Simulation summary

clean cobalt (0001) surface, reaction [C2H5O]* + HfCl4 → Cl* + [C2H5O]HfCl3 at a full inhibitor layer of ethanol (bound by EtOH → C2H5O* + ½ H2; 5.4 per nm²), less one molecule per cell,, 10 Pa gas pressure, 1.47 nm² cell | transition-state theory on r²SCAN+rVV10 (remark: not checked against measurements; other bonds change too; the reference layer relaxed to a lower form; with estimated vibrations) | Ea for desorption of the gaseous product (Arrhenius, 250 °C) 0.88 eV | log10(A_des / s⁻¹) for the gaseous product at 250 °C 18.1 | log10 k_des (k_des in s⁻¹) for the gaseous product at 250 °C 9.6
wurtzite ZnO (P63mc, No. 186), C in an interstitial position, lowest-energy structure on the migration pathway | HSE06 (remark: a rival form or path lies close; not checked against measurements) | lowest eigenvalue of the elastic dipole tensor in charge state +4, with the Fermi level at the VBM (positive for lattice expansion) 33.3 eV | median eigenvalue of Pij for q = +4 and EF = Ev (positive = lattice expansion) 36.9 eV | largest principal value of the elastic dipole tensor in charge state +4 with the Fermi level at the VBM (positive for lattice expansion) 36.9 eV
β-Si3N4(0001) slab terminated by 6.0 NH2 and 6.0 NH per square nanometer of surface, Al atom (bonded to 3 Cl, and to N of the surface) of intact adsorbed AlCl3, θ = 0.67 nm⁻² | r²SCAN ΔSCF on r²SCAN+rVV10 geometries (remark: not checked against measurements) | ΔEB(Al 2p3/2) relative to Al bound to 3 Cl in AlCl3(g) -3.71 eV | Al 2p3/2 BE shift, initial-state part (reference: Al bonded to 3 Cl in gas-phase AlCl3) -2.56 eV | final-state effect on the Al 2p3/2 core-electron binding energy shift from Al bonded to 3 Cl in gaseous AlCl3 -1.15 eV
amorphous SiO2 with 4.1 OH per 100 Å² of surface, reaction OH* + iPrOH → OiPr* + H2O (iPrOH = isopropanol), cell footprint 1.45 nm² | r²SCAN+rVV10 (remark: not checked against measurements; one patch of a glass that a learned potential made; the slab has a lower form) | net reaction energy with reactants and products at infinite separation -0.15 eV
O-covered Mo(110) (0.50 ML, threefold sites, 2×1), surface Mo atom (bonded to 2 O and 10 Mo, and to O of the adsorbate; 1.1 Å below the adsorbate-free surface's top heavy atom) beside intact adsorbed AlMe2(OiPr), θ = 0.89 nm⁻² | r²SCAN on r²SCAN+rVV10 geometries (remark: at best metastable, as a reacted form is lower) | ground-state QTAIM charge of Mo 0.71 e | final-state Bader charge of Mo, including the core-hole charge 0.25 e
a-InGaZnO4 (cooling rate 270 K/ps), O atom (bonded to 2 In and 1 Zn at 1.92 to 2.14 Å), quenched sample no. 1, free of defects | HSE06 on r²SCAN geometries (remark: such values missed their lab check; a learned potential made the glass) | C_Q(¹⁷O) 5.33 MHz
a 4-layer stack of GaSe in AbbA BccB CaaC AbbA stacking, sites lettered from the bottom, anions in capitals | LDA (remark: not checked against measurements) | cell parameter a (kept at the isolated-layer value) 3.706 Å | Δφ (electrostatic potential in vacuum, above minus below) -91.0 mV | out-of-plane 2D polarization (positive upward) -0.806 pC/m
8-formula-unit SrTiO3 perovskite supercell with 1 Al substituted for Ti and 1 F for O, minimum-energy configuration among those sampled, fully optimized, P1 symmetry, a ≤ b ≤ c in pseudocubic notation | PBEsol (remark: the same calculation in r2SCAN+rVV10 missed its lab check; the cell is polar, so this may be a frozen ferroelectric's response; its symmetry isn't settled; omits the quantum motion that keeps real SrTiO3 non-polar) | a-axis soft-mode frequency 82 1/cm | soft-mode frequency (E ∥ b) 33 1/cm | frequency of the soft mode polarized along c 33 1/cm | soft-mode fraction of the ionic dielectric tensor component ε_ion,aa 0.28 | soft-mode fraction of the ionic dielectric constant along b 0.11 | fractional soft-mode contribution to ε_ion along c 0.17
gas-phase SiCl2(NH2)2 fragmentation yielding SiCl2(NH2) and NH2 | CCSD(T)//ωB97X-D3(BJ) (remark: not checked against measurements) | 0 K bond dissociation energy 4.78 eV
ZrO2 (tetragonal, P42/nmc, (100) orientation) between the Ti-terminated (111) faces of two TiN electrodes shorted together, 8 cation planes thick, clamped to the polar phase's lattice, pseudocubic indices, fourfold axis in the plane along the polar phase's long axis, rock-salt TiN strained to fit the film, abrupt single-domain model | PBEsol on r²SCAN+rVV10 geometries (remark: not checked against measurements; a band edge is near the Fermi level in r2SCAN+rVV10, so carriers may spill into the film) | out-of-plane electric field strength in the film 0.0 MV/cm
BCC W asymmetric tilt GB (Σ3, GB planes (33-2)/(-1 -1 14), tilt axis [1-10]) | r²SCAN (remark: this method missed its lab check) | grain boundary formation energy 1.680 J/m² | grain boundary expansion (excess volume per unit area) 0.18 Å
thermal ALD of ruthenium on (10-15)-oriented ruthenium by sequential exposure to Ru(acac)2(CO)2 and H2O, doses: 10 Pa for 2 s then 100 Pa for 10 s, with 5 s purges, acac: acetylacetonate | a mean-field microkinetic model on r²SCAN+rVV10//rev-vdW-DF2 (worse than guessing on published processes) (remark: this model missed its lab check; every site acts as a step edge in the model; the precursor already loosens a ligand as it lands; the model has no sink for the precursor's carbon, so any that stays limits growth; self-limited growth; not yet steady) | net Ru growth per cycle at 200 °C 0.80 atoms/nm²